Q: What does GGA-PBEsol give for rhombohedral GaAl<sub>3</sub>P<sub>2</sub>Sb<sub>2</sub> (#160) ([11-20], [1-100] shear strain component = +1.2%) (remark: without LO-TO splitting)?
A: The highest-frequency Γ mode without LO–TO splitting is 425 cm^-1.

Q: What does GGA-PBEsol give for Cr3Al (Pm-3n) (remark: without LO-TO splitting)?
A: The highest-frequency Γ mode without LO–TO splitting is 425 cm^-1.

Task: estimate the GGA-PBEsol result for monoclinic Na<sub>2</sub>YBiTe<sub>4</sub> (#10) (remark: without LO-TO splitting).
Answer: highest-frequency Γ mode without LO–TO splitting 171 cm^-1

Q: What does GGA-PBEsol give for tetragonal HfNbRuZn (#139) ([001], [110] shear strain component = +2.25%) (remark: without LO-TO splitting)?
A: The highest-frequency Γ mode without LO–TO splitting is 217 cm^-1.

Q: What does HSE give for V2In3 (C2/m) (remark: without LO-TO splitting)?
A: The highest-frequency Γ mode without LO–TO splitting is 335 cm^-1.

Q: What does GGA-PBEsol give for cubic NaCaBi (#216) (remark: without LO-TO splitting)?
A: The highest-frequency Γ mode without LO–TO splitting is 170 cm^-1.

Q: What does PET-OMat-S (machine-learned potential) give for monoclinic Ag<sub>2</sub>Al (#8) (remark: without LO-TO splitting)?
A: The highest-frequency Γ mode without LO–TO splitting is 246 cm^-1.

Q: What does GGA-PBEsol give for Ta3Mn3Ir3Al2Tl (Imm2) (-0.75% biaxial strain in the (001) plane) (remark: without LO-TO splitting)?
A: The highest-frequency Γ mode without LO–TO splitting is 329 cm^-1.